- slab model of the orthorhombic Pca21 ZrO2 (110) surface (free-standing, 8 cation layers), top and bottom surfaces each with 3 adsorbed NH3 per 37 Å² cell, polar direction c: r²SCAN+rVV10 (remark: not checked against measurements) mean bond length in cation layer 1 (counted from the surface, mean of both faces) 2.135 Å, mean bond length in cation layer 2 (counted from the surface, mean of both faces) 2.149 Å, mean bond length in cation layer 3 (counted from the surface, mean of both faces) 2.144 Å, mean bond length in cation layer 4 (counted from the surface, mean of both faces) 2.147 Å